Computed values

With GGA-PBEsol, we obtain for a neutral Ge vacancy (site 4 of 5) in Sn3Ge5 [R3m] (32-atom cell) a mean density of states in a window of roughly ±0.4 eV centred on EF of 0.234 states/eV per atom.
With GGA-PBE, we obtain for tetragonal Ti3Pd5 [No. 123] a mean density of states in a window of roughly ±0.4 eV centred on EF of 0.764 states/eV per atom.
With GGA-PBEsol, we obtain for the neutral Ni vacancy in tetragonal CoNiSi4 [No. 123] (under -2% of biaxial strain in the (001) plane, 24-atom cell) a mean density of states in a window of roughly ±0.4 eV centred on EF of 0.242 states/eV per atom.
With GGA-PBE, we obtain for O substituting for N (next to 1 Al and 3 Ga) in Ga3AlN3P [P3m1] (1 in 12) a mean density of states in a window of roughly ±0.4 eV centred on EF of 0.092 states/eV per atom.
With GFN1-xTB (tight binding), we obtain for the neutral Ge vacancy (site 4 of 6) in trigonal SnGe6C [No. 156] (32-atom cell) a mean density of states in a window of roughly ±0.4 eV centred on EF of 0.277 states/eV per atom.
With GGA-PBE, we obtain for orthorhombic Ti2MoReS8 [No. 25] a mean density of states in a window of roughly ±0.4 eV centred on EF of 0.433 states/eV per atom.
Calculations on NbWS2Se2 [P-6m2] with TPSS (remark: doubtful) yield a mean density of states in a window of roughly ±0.4 eV centred on EF of 0.392 states/eV per atom.
With DFT-LDA, we obtain for a C-for-B substitution in cubic YB6 [No. 221] (8.33% C) a mean density of states in a window of roughly ±0.4 eV centred on EF of 0.170 states/eV per atom.
With r²SCAN, we obtain for a Ge-for-Al substitution in fluorite-type Al2Cu [No. 225] (25% Ge) a mean density of states in a window of roughly ±0.4 eV centred on EF of 0.249 states/eV per atom.
Calculations on orthorhombic HfWTi2O8 [No. 35] with optB88-vdW yield a mean density of states in a window of roughly ±0.4 eV centred on EF of 0.410 states/eV per atom, a spin polarization near EF of 29.02 % and a largest local magnetic moment (spin contribution) of 0.563 μ_B.
Calculations on a N-for-O substitution (next to 1 Hf and 2 Ru) in orthorhombic HfRu2IrO8 [No. 71] (1 in 16) with r²SCAN yield a mean density of states in a window of roughly ±0.4 eV centred on EF of 0.546 states/eV per atom.
With GGA-PBE, we obtain for neutral In on the Al site (site 2 of 2) in rhombohedral InGaAl2Se6 [No. 146] (40-atom cell) (remark: doubtful) a mean density of states in a window of roughly ±0.4 eV centred on EF of 0.024 states/eV per atom.